Simulation summary

Crystal; Space group; Method; Spin polarisation of the current, negative for the minority spin [%]; Lowest plasma frequency of any direction [eV]; Highest plasma frequency of any direction [eV]; Resistivity times mean free path [10⁻¹⁶ Ω m²]; Resistivity times mean free path, along the best axis [10⁻¹⁶ Ω m²]; Resistivity times mean free path, along the worst axis [10⁻¹⁶ Ω m²]
In2Pt3S2; No. 166; r2SCAN meta-GGA; 0.00; 1.50; 1.85; 59.1; 52.5; 79.1
AlSrSi5; No. 62; r2SCAN meta-GGA; 0.00; 0.72; 6.09; 37.8; 13.9; 368.1